Simulation summary

- hafnium zirconium carbide (Hf$_6$Zr$_2$C) (R3m): r2SCAN formation energy -0.24 eV atom⁻¹